crystal  symmetry  theory  net magnetization [μB per atom]
Li6Cu4MgZn4Si5S20  I-4, No. 82  r2SCAN  0.00
Ca4Ga4Al2O12(O2)  Cm, No. 8  HSE06  0.00
kesterite Cu2BeSnSe4  -  r²SCAN+rVV10  0.00
Hf3Cu2Sn  P4/nmm, No. 129  r2SCAN  0.00
Sc19Ti13N32  R32, No. 155  r2SCAN  0.00
Na2Li2Cu6Mg2As4S13  I222, No. 23  HSE06  0.00
ScB2 (scandium diboride)  I41/amd, No. 141  r2SCAN  0.00
Sc2Ti6TaN11  P-1, No. 2  r2SCAN  0.00
BaSrPb2O6  Pmn21, No. 31  r2SCAN  0.00
Ba3Y2Zr2Si16N28  Cmm2, No. 35  r2SCAN  0.00
KSn2I4Br  Cmcm, No. 63  r²SCANh  0.00
LiHfCu4  F-43m, No. 216  r2SCAN  0.00